Computed values

Q: What does r²SCAN give for BaGaN (Cm, no. 8)?
A: The mean Bader basin volume V_Bader of Ba is 28.3 Å3, the mean Bader basin volume V_Bader of Ga is 27.1 Å3 and the mean Bader basin volume V_Bader of N is 16.6 Å3.